Simulation summary

Compound, Space group, Case, Functional, Remark, Result
oxygen-deficient antipolar Pbca Hf0.5Zr0.5O2 with cation fractions of 12.5% Y and 6.25% Ge compensated by vacancies at 3.12% of the oxygen positions, -, "stress-free, Hf13Zr13Y4Ge2O62 SQS supercell, one configuration", r²SCAN+rVV10, -, Ge effective coordination number 4.9; average bond length lav of Ge 1.861 Å; O effective coordination number 3.2; average bond length lav of O 2.109 Å
an adlayer of NH2 on Si-terminated CoSi2(111), -, 1.12 nm² cell, rev-vdW-DF2, -, work function at an adsorbate density of 0.9 nm⁻² 4.62 eV; layer-averaged Bader charge of the adsorbates at a surface density of 0.9 nm⁻² -0.63 e; work function at an adsorbate density of 3.6 nm⁻² 3.27 eV; layer-averaged Bader charge of the adsorbates at a surface density of 3.6 nm⁻² -0.65 e; work function at an adsorbate density of 5.4 nm⁻² 3.02 eV; layer-averaged Bader charge of the adsorbates at a surface density of 5.4 nm⁻² -0.68 e
wurtzite AlN, P63mc, interstitial Mn, r²SCAN with HSE06 band edges, a lower state may be missing; a further charge may be stable; a charge may not be stable, maximum stable charge state 4 e
perovskite SrTiO3, -, "(111) film clamped to the lattice of LaNiO3, space group C2/m", r²SCAN+rVV10, not checked against measurements, "strain-induced energy change ΔE from the zero-stress state 77.5 meV per formula unit; average biaxial stress (+ tensile, − compressive) -9.5 GPa; epitaxial strain (biaxial, positive if tensile) -2.35 %"
low-density a-InGaZnO4 (ρ = 5.53 g/cm³), -, nearest metal to an H on metal at an O vacancy holding one H (charge +1), LAK ΔSCF on r²SCAN geometries, "not checked against measurements; a learned potential made the glass; without the cell's charged background, about 0.2 eV higher per unit of positive charge; some sites include a lasting rearrangement of the glass", "avg. ΔBE(Ga 2p) (14 Ga sites, vs. mean Ga BE of the defect-free film) 0.21 eV; min. ΔBE(Ga 2p) (14 Ga sites, vs. mean Ga BE of the defect-free film) -0.39 eV; XPS binding-energy shift of Ga 2p from the gallium average in the defect-free film (highest value among 14 sites where the probed atom is Ga) 0.87 eV; Ga 2p core-level binding energy shift relative to the Ga average in the defect-free film, averaged over the 11 sites bonded to 3 O and 1 H 0.22 eV; Ga 2p core-level binding energy shift relative to the Ga average in the defect-free film, averaged over the 3 sites bonded to 4 O and 1 H 0.19 eV; avg. ΔBE(Zn 2p) (4 Zn sites, vs. mean Zn BE of the defect-free film) 0.64 eV"
a-In-Zn-O (cation ratio In:Zn = 1:1), -, "H atom (of a hydroxyl; nearest O at 0.976 and 2.06 Å; its O has Zn at 1.96 Å (which has 5 O), Zn at 2.05 Å (4 O), In at 2.25 Å (5 O)) at interstitial H (charge +1; as a hydroxyl; nearest metals Zn at 2.3 Å, Zn at 2.5 Å, In at 2.7 Å, Zn at 2.7 Å and In at 2.9 Å)", LAK on r²SCAN geometries, "such values missed their lab check, which had only other elements; a learned potential made the glass; includes a lasting rearrangement of the glass", ²H QCC (C_Q) 0.264 MHz; quadrupolar asymmetry 0.02
Si (Fd-3m) with Ge on 0.781% of the Si sites (3.9×10²⁰ cm⁻³), -, "periodic array of neutral dopants, at the undoped r2SCAN lattice, no spin-orbit coupling", TASK on r²SCAN geometries, not checked against measurements, "theoretical band gap Eg of the undoped host 1.024 eV; theoretical bandgap from the top of the filled bands to the bottom of the empty bands in the doped cell, on the sampled k-mesh 1.021 eV"
reaction 3 Rh(CH2CHCH2)3(g) + 8 SiH2I2(g) → Rh3Si4(s) + 4 SiI4(g) + 9 CH3CHCH2(g) + 7/2 H2(g), -, -, rev-vdW-DF2, "this method missed its lab check, putting depositions too far uphill", ZPE-uncorrected reaction energy (electronic energies only) -11.45 eV; Gibbs free energy of reaction at 200 °C and 1 bar partial pressure of each gas -14.78 eV; Gibbs free energy of reaction at 300 °C and 1 bar partial pressure of each gas -15.55 eV; Gibbs free energy of reaction at 400 °C and 1 bar partial pressure of each gas -16.31 eV
Al(CH3CH(CH3)O)I2 on the Al-terminated γ-TiAl(110) surface, -, -, rev-vdW-DF2, "some starts fell apart, so it may be short-lived", C-O bond length of the adsorbed species 1.47 Å; longest Al–I bond in the adsorbed species 2.72 Å
clean Cu(111), -, "ordered monolayer of the thiol C18H38S (R-SH → RS* + ½ H2, R = octadecyl)", rev-vdW-DF2, this kind of calculation missed its lab check; without the metal adatoms that real thiolates bind, "grafting density σ with minimum energy per molecule (σ = 3.64, 4.55 or 5.21) 3.64 molecules/nm²"
"(Sr, Ti)-codoped w-AlN with Sr on 25% and Ti on 25% of cation sites", -, "stress-free, Al24Sr12Ti12N48 SQS supercell, one configuration", r²SCAN+rVV10, -, density ρ 3.952 g/cm3; effective polar phonon frequency (⊥ c) 502 cm-1; effective polar phonon frequency (∥ c) 429 cm-1
Rh(CH3C(O)CC(CH3)O)(acac) adsorbed on Al/Rh-terminated RhAl(110), -, acac: acetylacetonate, rev-vdW-DF2, -, net charge of the adsorbed species by Bader analysis -1.99 e; ΔΦ (after minus before adsorption) at one adsorbate per 1.77 nm² -1.10 eV; highest harmonic wavenumber of the adsorbate 3107 cm-1
gaseous TaCl4(dmp), -, name: tetrachloro(3-dimethylaminopropyl)tantalum, ωB97X-D3(BJ), -, Hirshfeld partial charge on tantalum 0.58 e; lowest Hirshfeld partial charge on any Cl atom -0.19 e; highest q_Hirshfeld among the Cl atoms -0.13 e; Hirshfeld charge on the 3-dimethylaminopropyl ligand 0.07 e
diamond cubic Si, Fd-3m, "B on Si's site next to In on Si's site, charge 0, C3v symmetry", RPBE at r²SCAN's lattice, the structure may be metastable in r2SCAN; the ground state's spin is unsure, "B–Si separation averaged over 3 neighbours of the defect's boron atom (64-site supercell, single-k-point sampling) 2.036 Å"
near-interface W_Ga in an a-Al2O3/a-InGa3Zn2O8 stack, -, "6.3 Å deep in a-InGa3Zn2O8, measured from interface 1", TASK, one site in one model; shallow levels aren't counted; includes a wider rearrangement of the stack, energetically favored charge state with the Fermi level at the top of the valence band of amorphous InGa3Zn2O8 3 e; most stable charge state when EF lies at the CBM of a-InGa3Zn2O8 1 e
interstitial O in amorphous In-Ga-O with an In/Ga atomic ratio of 1/2, -, "at a site where it rests at charge 0 as a peroxide ion, with O bonded to Ga at 1.95 Å, In at 2.31 Å, In at 2.54 Å, and O bonded to In at 2.19 Å, In at 2.22 Å, In at 2.49 Å", HSE06 (relaxed in HSE06), "a learned potential made the glass; not checked against measurements, and a related check on crystals missed; the RPA puts such levels lower in energy; one site in one model", trap depth Ec − Et (0/−2) 1.44 eV
"In-Ga-Zn oxide (amorphous, 1:2:1 metal atomic ratio)", -, "Ga atom (bonded to 5 O at 1.88 to 2.04 Å) (the higher in coupling of 2 such), pristine structure from quench run 4", HSE06 on r²SCAN geometries, such values missed their lab check; a learned potential made the glass, ⁷¹Ga QCC (C_Q) 15.2 MHz
B-doped wurtzite GaN with B on 12.5% of cation sites, -, "fully relaxed, single Ga42B6N48 SQS, single domain", LDA, the same calculation in r2SCAN+rVV10 missed its lab check, piezoelectric strain coefficient d31 -1.1 pm/V; piezoelectric strain coefficient d15 -2.3 pm/V
the gas-phase ion-pair formation e⁻ + ZrCl(OH)2 → Zr(OH)2⁺ + Cl⁻ + e⁻, -, -, B2GP-PLYP-D3(BJ)//ωB97X-D3(BJ), not checked against measurements, thermochemical threshold at 0 K 8.10 eV
"interstitial C impurity at the (1 -4 0)/(-10 -2 7) asymmetric Σ51 boundary, 48.9°, in bcc Mo", -, "MLFF-screened site, rank 10 out of 123 counting from the most stable, areal solute concentration 0.81 atoms/nm²", LAK + Landauer transport, the same calculation in r2SCAN missed its lab check on pure metals' clean boundaries; the solute changed the boundary's structure, "segregation-induced change in GB specific resistance -0.009 fΩ m²; AR 1.06 fΩ m²; mean electron reflection probability for incidence from the (1 -4 0) grain 56.3 %; mean electron reflection probability for incidence from the (-10 -2 7) grain 54.2 %; area-normalised Landauer conductance, G/A 0.5226 ×10¹⁵ S/m²"
the gas-phase dissociative ionization e⁻ + Sn(O)H → SnH⁺ + O + 2 e⁻, -, -, PBE0-D3(BJ)//ωB97X-D3(BJ), not checked against measurements, thermochemical threshold at 0 K 10.91 eV
Si-terminated NbSi2(10-12) with an adsorbed Br atom, -, -, detailed balance with unit sticking on rev-vdW-DF2, this method missed its lab check on binding energies, common logarithm of the desorption rate coefficient k_des in s⁻¹ at 200 °C -20.1; common logarithm of the desorption rate coefficient k_des in s⁻¹ at 300 °C -14.1; common logarithm of the desorption rate coefficient k_des in s⁻¹ at 400 °C -10.0
InAs, F-43m, "Ca on In's site at the antiphase boundary on (110), after sliding sideways from the ideal structure, charge -1", r²SCAN, -, "QTAIM charge of Ca in the site adjacent to the fault plane 1.40 e; shortest interatomic distance from Ca at the site adjacent to the fault plane (closest site) 2.781 Å; net atomic charge of Ca from Bader analysis, far from the fault 1.43 e; shortest bond length of Ca in the bulk-like region away from the fault 2.8 Å"
Cu at the Σ5 (210)[001] symmetric tilt grain boundary in fcc Ir, -, "substituting for Ir, 1.21 solute atoms per nm²", r²SCAN, -, shortest Cu–Ir interatomic distance 2.61 Å; QTAIM (Bader) atomic charge of the Cu solute 0.38 e; dilation normal to the GB plane relative to the clean GB -0.02 Å